DFT results

According to DFT (PBEsol), Pt3Pd3Ge2Si in P-6 has a formation energy of -0.60 eV atom⁻¹.